Simulation summary

At the r2SCAN level, BaZnCu (P-6m2) shows a DOS within ~0.2 eV of E_F of 0.661 states/eV per atom, an average v_F of 5.252 10⁵ m/s, a Drude plasma energy ħω_p averaged over directions of 4.831 eV, a bare in-plane plasma frequency ω_p,ab of 5.187 eV, a c-axis Drude plasma frequency of 4.027 eV and a (ρλ)_avg over directions of 14.13 10⁻¹⁶ Ω m².
According to r2SCAN, Mo2CuB2 (Immm) has a λ_ep of 0.364 and an average distance an electron travels between collisions at 300 K of 7.238 nm.
According to GW (G0W0@r2SCAN), InAl3N4 (P3m1) (at 8 GPa) has a calculated minimum direct band gap of 2.976 eV.
At the PET-MAD-S 1.6 (machine-learned potential) level, CsAlBiH (P3m1) shows a G_VRH of 15.63 GPa, a Young's modulus E in the Hill approximation of 38.69 GPa, a stiffness matrix element C11 of 59.85 GPa, a stiffness matrix element C12 of 16.07 GPa, a stiffness matrix element C13 of 11.86 GPa and a stiffness matrix element C33 of 32.76 GPa.